## L12 Fe₃Ga, (001)-plane biaxial strain: +2%
LAK results
total magnetic moment per atom: 1.98 Bohr magnetons per atom